ωB97M-V//ωB97X-D3(BJ) gives gaseous Al(CF3)Cl (name: chloro(trifluoromethyl)aluminium) a Al 3s share of the orbital emptied by vertical ionization of 38 %, a Al 3p share of the orbital emptied by vertical ionization of 28 %, a Cl 3p share of the orbital emptied by vertical ionization of 11 %, a C 2p share of the orbital emptied by vertical ionization of 5 %, a F 2p share of the orbital emptied by vertical ionization of 5 % and a C 2s share of the orbital emptied by vertical ionization of 4 %.
ωB97M-V//ωB97X-D3(BJ) predicts that gaseous AlMe(NMe3) (name: methyl(trimethylamine)aluminium) has a Al 3s share of the orbital emptied by vertical ionization of 42 %, a Al 3p share of the orbital emptied by vertical ionization of 29 %, a C 2p share of the orbital emptied by vertical ionization of 15 %, a share of the orbital emptied by vertical ionization that lies outside the free atoms' occupied shells of 4 % and a root-mean-square radius of the orbital emptied by vertical ionization of 1.9 Å.
ωB97M-V//ωB97X-D3(BJ) gives gaseous AlMe(OtBu) (name: (tert-butoxo)(methyl)aluminium) a Al 3s share of the orbital emptied by vertical ionization of 36 %, a Al 3p share of the orbital emptied by vertical ionization of 28 %, a C 2p share of the orbital emptied by vertical ionization of 13 %, a O 2p share of the orbital emptied by vertical ionization of 9 %, a share of the orbital emptied by vertical ionization that lies outside the free atoms' occupied shells of 7 % and a root-mean-square radius of the orbital emptied by vertical ionization of 1.9 Å.
ωB97M-V//ωB97X-D3(BJ) gives gaseous AlClBr (name: bromochloroaluminium) a Al 3s share of the orbital emptied by vertical ionization of 45 %, a Al 3p share of the orbital emptied by vertical ionization of 19 %, a Br 4p share of the orbital emptied by vertical ionization of 17 %, a Cl 3p share of the orbital emptied by vertical ionization of 12 %, a share of the orbital emptied by vertical ionization that lies outside the free atoms' occupied shells of 6 % and a root-mean-square radius of the orbital emptied by vertical ionization of 1.9 Å.
ωB97M-V//ωB97X-D3(BJ) predicts that gaseous AlCp (name: (cyclopentadienyl)aluminium) has a Al 3s share of the orbital emptied by vertical ionization of 75 %, a Al 3p share of the orbital emptied by vertical ionization of 15 %, a C 2p share of the orbital emptied by vertical ionization of 7 % and a root-mean-square radius of the orbital emptied by vertical ionization of 1.8 Å.
ωB97M-V//ωB97X-D3(BJ) predicts that gaseous AlCl(OEt) (name: chloro(ethoxo)aluminium) has a Al 3s share of the orbital emptied by vertical ionization of 48 %, a Al 3p share of the orbital emptied by vertical ionization of 25 %, a Cl 3p share of the orbital emptied by vertical ionization of 14 %, a share of the orbital emptied by vertical ionization that lies outside the free atoms' occupied shells of 6 % and a root-mean-square radius of the orbital emptied by vertical ionization of 1.7 Å.
ωB97M-V//ωB97X-D3(BJ) gives gaseous Al(NEt2) (name: (diethylamido)aluminium) a Al 3s share of the orbital emptied by vertical ionization of 55 %, a Al 3p share of the orbital emptied by vertical ionization of 22 %, a N 2p share of the orbital emptied by vertical ionization of 11 %, a C 2p share of the orbital emptied by vertical ionization of 5 % and a root-mean-square radius of the orbital emptied by vertical ionization of 1.8 Å.
ωB97M-V//ωB97X-D3(BJ) gives gaseous Al(MeCp)Me (name: methyl(methylcyclopentadienyl)aluminium) a Al 3s share of the orbital emptied by vertical ionization of 40 %, a Al 3p share of the orbital emptied by vertical ionization of 27 %, a C 2p share of the orbital emptied by vertical ionization of 22 %, a C 2s share of the orbital emptied by vertical ionization of 4 %, a share of the orbital emptied by vertical ionization that lies outside the free atoms' occupied shells of 5 % and a root-mean-square radius of the orbital emptied by vertical ionization of 2.0 Å.